First-principles data

Y2NiIn8 in P4/mmm by r²SCAN → resistivity rise at 300 K 0.35 % per K, resistivity at 77 K 3.4 μΩ cm, resistivity of 8nm wire along best of three axes at 300 K 28 μΩ cm, current weighted mean free path at 300 K 9.5 nm, Drude lifetime at 300 K 11 fs, electronic thermal conductivity by Wiedemann Franz at 300 K 41 W/(m K)
tetragonal Y-Ru-Cu compound Y$_{5}$RuCu$_{4}$ in P4/mmm by r²SCAN → resistivity rise at 300 K 0.35 % per K, resistivity at 77 K 5.2 μΩ cm, resistivity of 8nm wire along best of three axes at 300 K 35 μΩ cm, current weighted mean free path at 300 K 5.7 nm, Drude lifetime at 300 K 9.9 fs, electronic thermal conductivity by Wiedemann Franz at 300 K 28 W/(m K)
C15 ThMg$_{2}$ by r²SCAN → resistivity rise at 300 K 0.34 % per K, resistivity at 77 K 13 μΩ cm, resistivity of 8nm wire along best of three axes at 300 K 76 μΩ cm, current weighted mean free path at 300 K 3.0 nm, Drude lifetime at 300 K 6.3 fs, electronic thermal conductivity by Wiedemann Franz at 300 K 13 W/(m K)
hexagonal La-Pd-In compound LaPd$_{2}$In in P6$_{3}$/mmc by r²SCAN → resistivity rise at 300 K 0.34 % per K, resistivity at 77 K 4.3 μΩ cm, resistivity of 8nm wire along best of three axes at 300 K 28 μΩ cm, current weighted mean free path at 300 K 7.3 nm, Drude lifetime at 300 K 11 fs, electronic thermal conductivity by Wiedemann Franz at 300 K 37 W/(m K)